[DFT-r2SCAN] 2H-WSe2 [P6_3/mmc], chlorine-on-selenium substitution complexed with a molybdenum-on-tungsten substitution, 2H polytype, at the measured lattice, charge +1, Cs symmetry, local vibrational mode: the only one: mode KE fraction on one Mo (2.47 Å from defect Cl) = 0.44, mode kinetic energy fraction on the defect Cl = 0.19
[DFT-r2SCAN] zinc-blende InP [F-43m], Si on In's site next to a vacancy of P, charge 0, Cs symmetry, local vibrational mode: the 4th highest of 6, in a phonon gap (remark: its lab check passed, but had no case like this): harmonic wavenumber = 210 1/cm, harmonic LVM frequency ω with ³⁰Si instead of ²⁸Si as the defect Si atom = 206 1/cm
[r²SCAN with semicore states] amorphous In-Ga-Zn oxide (In:Ga:Zn = 10:1:1), O atom (bonded to 4 In at 2.11 to 2.24 Å), defect-free, quenched sample 7 (remark: such values missed their lab check; a learned potential made the glass): oxygen-17 quadrupolar coupling C_Q = -2.39 MHz
[r²SCAN+rVV10] fluorinated (111) surface of bixbyite Y2O3 bearing 3.1 bridging fluorine atoms per square nanometer, etch step *YF + *O + HF(g) + HF(g) → *YF-F + *O-H + HF(g) (HF splitting its H-F bond over YF and O, with a second HF as the proton's relay), at a site with one Y that starts bonded to O at 2.21, O at 2.27, O at 2.30, O at 2.32, O at 2.34 and F at 2.40 Å, 1.94 nm² cell: ZPE contribution to the overall reaction energy (reactants and products both separated) = 0.10 eV
[optB88-vdW//rev-vdW-DF2] reaction SiH2Cl2* → SiHCl2* + H* on Si-terminated MnP-type RhSi(011) (axes b < a < c) precovered with 4.4 PF3 per nm², 1.58 nm² cell (remark: the same calculation in rev-vdW-DF2 missed its lab check on clean surfaces' barriers): activation energy (E_a) relative to the adsorbed reactant state = 0.52 eV, reverse barrier height, E_b,rev, from products at infinite separation on the surface = 0.49 eV, E_TS − E(gas-phase reactant) = 0.06 eV
[PBE0-D3(BJ)/SMD//B3LYP-D4] aqueous cleavage of the Si-O bond of Si(OSiH3)2(O⁻)-OSiH3 (a cluster model of SiO2 in an alkali) by F⁻, 3 further explicit waters, etchant at 1 mol/L, associative path (remark: this method missed its lab check; the change with temperature is unreliable; a structure keeps a stray imaginary mode; continuum solvation is poor at so high a charge): log10 k (Eyring, per bond, k in s⁻¹, 80 °C, 1 M etchant) = -0.9
[r²SCAN+rVV10] bare molybdenum (110) substrate, band of the antisymmetric Mo-C stretch of C bonded to three Mo, O and W (the 2nd highest in wavenumber of 3 such; one mode per cell) at the reacting site after the step W(CO)6 → W(CO)5* + CO*, 1.1 nm² cell (remark: such values missed their lab check in r2SCAN+rVV10; the product may have lower forms): harmonic wavenumber = 383 1/cm
[TASK on r²SCAN geometries] As-substituted GaN (P63mc, N-site dopant fraction 2.78%, dopant concentration 1.2×10²¹ cm⁻³), periodic array of neutral dopants, at the undoped r2SCAN lattice, no spin-orbit coupling (remark: not checked against measurements): doped-to-undoped conduction band velocity ratio at the filling level for one electron per dopant, corrected for supercell band folding = 0.99, retained spectral weight (unfolded conduction band, at the level for 1 electron/dopant) = 94 %, As character of the CB (at E_F for 1 e⁻ per dopant) = 0.7 %, contribution of the replaced host atom to the conduction band before doping, at the Fermi level for one electron per dopant = 1.8 %
[PBEsol on HSE06 geometries] monoclinic Ga2O3, cadmium-on-gallium substitution, charge 0, spin 1/2, on the Ga site with 6 O at a mean 2.00 Å, about C1 symmetry, nucleus: O with 3 Ga at 1.86 to 2.07 Å and 1 Cd at 2.21 Å, 4.35 Å from the atom with the most spin: Fermi contact hyperfine coupling a_iso of ¹⁷O = -20.4 MHz, anisotropic part b of the ¹⁷O hyperfine interaction (A∥ = a_iso + 2b) = -22.4 MHz, ¹⁷O quadrupolar coupling constant C_Q = -2.17 MHz, atomic spin population (Voronoi partitioning) = 0.140 electrons
[rev-vdW-DF2 with HSE06 band edges] Bi3SbTe6 [R-3m], phosphorus interstitial defect, an ordered alloy, with the pure elements as reservoirs (remark: a lower state may be missing; not checked against measurements): defect formation energy E^f for a mid-gap Fermi level = 1.94 eV, stable charge state q at midgap E_F = 1 e
[DFT-HSE06] nitrided SiO2 on the 4H-SiC{0001} faces, N atom (bonded to 4 Si at 1.80 to 1.92 Å; 4.2 Å from the defect's centre; 1.0 Å into the amorphous SiO2 from the interface at the Si face (0001) of 4H-SiC) at an O vacancy (charge +2; 3.9 Å into the amorphous SiO2 from the interface at the Si face (0001) of 4H-SiC) in a stack (remark: one small model of the interface): nitrogen partial atomic charge (IAO scheme, ground state) = -1.06 e
[r²SCAN+rVV10] T-phase (P42/nmc) HfO2 (101) film with 6 layers of metal ions and vacuum on both sides, indexed on a 3.6 × 3.6 × 5.2 Å cell, bare, doped with 1 La for Hf and 1 F for O per 45 Å² cell, dopants in the second cation layer (remark: not checked against measurements; the doped film is only metastable): average bond-vector change from doping in cation layer 1, counting from the doped side = 0.60 angstrom, average bond-vector change from doping in cation layer 2, counting from the doped side = 0.45 angstrom, average bond-vector change from doping in cation layer 3, counting from the doped side = 0.12 angstrom, average bond-vector change from doping in cation layer 4, counting from the doped side = 0.03 angstrom, average bond-vector change from doping in cation layer 5, counting from the doped side = 0.01 angstrom, average bond-vector change from doping in cation layer 6, counting from the doped side = 0.01 angstrom
[G0W0@ωB97X-D3(BJ)//ωB97X-D3(BJ)] gaseous ZnCl(hfac), name: chloro(hexafluoroacetylacetonato)zinc: ionization energy of occupied level 1, counted from the highest, degenerate levels grouped = 10.7 eV
[ωB97M-V/SMD//B3LYP-D4 with no outer waters] [Zn(CH2N5)2(OH)(H2O)]- in aqueous media, distorted tetrahedral, singlet, ligand bound by 2 ring N; ligand, in any protonation state: 5-aminotetrazolate: E_HOMO = -8.699 eV, ε_LUMO (orbital may be diffuse) = 0.689 eV, continuum-model energy of solvation = -273.0 kJ mol⁻¹, electric dipole moment μ (centre-of-mass origin) = 9.16 D
[rev-vdW-DF2] adsorbed Al(C2H5)2Cl on Al/Ru-terminated RuAl(110) (remark: this method missed its lab check; some starts fell apart, so it may be short-lived): ΔE_ads (negative for stable adsorption) = -2.35 eV, E_form using solid Al and CH4, HCl and H2 gases as references = -0.62 eV
[DD-PBE0] N on O's site in amorphous Ga-Zn oxide (Ga:Zn = 2:1), mean over sites (remark: a learned potential made the glass; not checked against measurements, and a related check on crystals missed): (+1/−1) defect level below the bottom of the conduction band = 2.01 eV, (+1/−1) defect level above the top of the valence band = 2.42 eV